Simulation summary

Al in place of one Mo atom 4.6 Å below the Si-terminated hexagonal MoSi2(10-11) surface / rev-vdW-DF2 / height of the aluminum atom over the uppermost atoms of the pristine surface: -4.51 Å / off-site displacement of Al: 0.05 Å / nearest-neighbor Al–Si distance: 2.57 Å / nearest-neighbor Al–Mo distance: 3.11 Å / Bader net atomic charge Q(Al): 1.75 e / largest atomic displacement in the host lattice: 0.11 Å
an O vacancy with added N near the interface of amorphous Al2O3 on amorphous InGa3Zn2O8, 0.8 Å into the amorphous InGa3Zn2O8 from interface 2 / HISS (remark: one site in one model; not checked against measurements) / N binding energy at fixed charge state q = 0 (free-atom reference, positive = bound): 5.20 eV
CH<sub>3</sub>N(CH<sub>3</sub>)CH<sub>2</sub>CH(CH<sub>2</sub>)O* on Al-terminated θ-CuAl<sub>2</sub>(001) / r2SCAN+rVV10//rev-vdW-DF2 (remark: the same calculation in rev-vdW-DF2 missed its lab check; the surface itself rearranges) / formation energy ΔE<sub>f</sub> with respect to gaseous CH<sub>4</sub>, H<sub>2</sub>O, NH<sub>3</sub> and H<sub>2</sub>: 2.78 eV
the gas-phase reaction Se(NCO)2 → Se(NCO) + NCO / r2SCAN-D4//PBE0-D3(BJ) (remark: not checked against measurements) / BDE at 298 K: 240.2 kJ mol⁻¹
thiophene adsorbed on bare Rh(111), non-dissociative adsorption, θ = 1.01 nm⁻² / vdW-DF2 (remark: the same calculation in r2SCAN+rVV10 missed its lab check; at best metastable, as a reacted form is lower in r2SCAN+rVV10) / adsorption energy (negative if bound): -1.20 eV
gas-phase dissociation GeMe3(NH2) → GeMe2(NH2) + CH3 / B2GP-PLYP-D3(BJ)//ωB97X-D3(BJ) (remark: not checked against measurements) / bond dissociation energy (BDE) at 0 K: 3.28 eV
gas-phase reaction Al(C2H5)Cl2 → Al(C2H5)Cl + Cl / a collision-limit estimate on ωB97M-V//PBE0-D3(BJ) with Lindemann falloff (remark: not checked against measurements) / common logarithm of an upper bound to k in s⁻¹ at 300 °C, N<sub>2</sub> bath gas at 100 Pa: -28.7
Al<sub>2</sub>MgO<sub>4</sub> spinel, substitutional As on the Mg site (As<sub>Mg</sub>) / r2SCAN with HSE06 band edges (remark: an unsure finite-size correction) / ZPL energy for electron capture by the +3 charge state: 4.23 eV / lattice relaxation energy for electron capture by the +3 charge state: 2.13 eV / average vibrational quantum for electron capture by a centre of charge +3: 89 meV / lower limit of the Huang-Rhys parameter for electron capture at q = +3: 24.0 / classical NMP barrier (e⁻ capture, initial charge state +3): 0.52 eV / emission linewidth at 300 K for electron capture by the +3 charge state: 1.06 eV
H<sub>3</sub>O⁺-assisted cleavage of the Si–N bond of Si(NH<sub>2</sub>)F<sub>2</sub>-NH<sub>2</sub> (a Si3N4 model cluster) by HF in water, associative mechanism, 3 additional explicit waters, preformed etchant complex at 1 mol/L / r2SCAN-D4/SMD//B3LYP-D4 (remark: this method missed its lab check; ωB97M-V's Si-N barriers are far below those from measured etch rates) / Gibbs free energy barrier at 25 °C (largest rise from the reactants or any preceding minimum): 72.6 kJ mol⁻¹ / per-bond log10 TST rate (rate in s⁻¹) for 1 M preassociated etchant at T = 25 °C: 0.1
protolytic cleavage of a ligand from NbCl5 by (CH3)2NNH2 yielding Nb(CH3N(CH3)NH)Cl4 and HCl in the gas phase / PW6B95-D3(BJ)//ωB97X-D3(BJ) (remark: the same calculation in ωB97M-V missed its lab check on transition metals' reaction enthalpies) / ΔH<sub>rxn</sub> at 298 K: -35.0 kJ mol⁻¹
the Si adatom on Y-terminated CrB-type YSi(010), ideal cut, lowest-energy termination / r2SCAN meta-GGA (remark: not checked against measurements; this ideal face wouldn't be stable in equilibrium) / effective energy of formation at 300 °C with respect to the bulk stoichiometric crystal: -0.47 eV
clean (0001) surface of ruthenium, HfCl4 adsorbed on a full inhibitor layer of 1,2,4-triazole (bound by triazole → C2H3N3*; 3.8 per nm²), cell footprint 1.57 nm² / transition-state theory on r2SCAN+rVV10 (remark: not checked against measurements; with estimated vibrations) / Arrhenius desorption activation energy of the intact molecule at 250 °C: 2.61 eV / log10 of the prefactor of molecular desorption in s⁻¹ at 250 °C: 17.6 / log10 of the rate coefficient for molecular desorption in s⁻¹ at 150 °C: -13.6 / log10 of the rate coefficient for molecular desorption in s⁻¹ at 250 °C: -7.6 / log10 of the rate coefficient for molecular desorption in s⁻¹ at 350 °C: -3.6
bare GaN(10-10), etch step (*N)2(*NH)GaCl → the surface without it + GaCl(g) (GaCl leaving; once the site has reacted with 1 HCl), 0.99 nm² cell / r2SCAN+rVV10 (remark: it's only for a move to another site; the saddle covers only part of the step; the saddle may be that of another motion) / zero-point correction to the activation barrier: -0.08 eV
bare C54-TiSi2(001), reaction HfCl4 → HfCl3* + Cl* at a full inhibitor layer of bis(dimethylamino)dimethylsilane (bound by SiMe2(NMe2)2 → SiC4H12N* + C2H6N*; 1.3 per nm²), 1.57 nm² cell, gas at 10 Pa / transition-state theory on optB88-vdW//r2SCAN+rVV10 (remark: not checked against measurements; from a constrained structure, not a true saddle; other bonds change too; the rate leaves out the wait in a deeper state, so may be far too fast; the slab has a lower form; the top may be a constrained point on the way into the layer; with estimated vibrations) / log10 of the site-normalised net rate (s⁻¹) at 150 °C, parallel reactions not considered: 2.1 / log10 of the site-normalised net rate (s⁻¹) at 250 °C, parallel reactions not considered: 1.6 / log10 of the site-normalised net rate (s⁻¹) at 350 °C, parallel reactions not considered: 1.3
bare Cu(100), ordered monolayer of the amine C18H39N (R-NH2 → RNH2*, R = octadecyl), 4.51 molecules per nm², 2 per cell / rev-vdW-DF2 (remark: this kind of calculation missed its lab check; such changes were mostly too negative) / coating-induced work function change: -2.66 eV
an O vacancy with added 2 F near the interface of amorphous SiO2 on amorphous InGaZnO4, 2.2 Å into the amorphous InGaZnO4 from interface 2 / r2SCAN meta-GGA (remark: one site in one model; shallow levels aren't counted) / most stable charge state over the full E<sub>F</sub> range of the a-InGaZnO<sub>4</sub> bandgap: 0.00 e